Compound & Space group & Theory & Magnetic moment [μB per atom] \\
\hline
Na$_2$CrReO$_6$ & #14 & r²SCAN+U & 0.00 \\
Ba4Mo3TcO12 & Im-3m & r2SCAN & 0.00 \\
RaGeF$_6$ & #216 & r2SCAN & 0.00 \\
TaPd$_2$Se$_4$ & #26 & r²SCAN+rVV10 & 0.00 \\
Hg$_2$MnF$_6$ & #15 & r²SCAN+U+rVV10 & 0.00 \\
GeTeSe4 & Cmcm & r²SCAN+rVV10 & 0.00 \\
PdIn$_2$SiSe$_6$ & #13 & r²SCAN+rVV10 & 0.00 \\
Zn$_3$TeSe$_2$O$_4$ & #14 & r²SCAN+rVV10 & 0.00 \\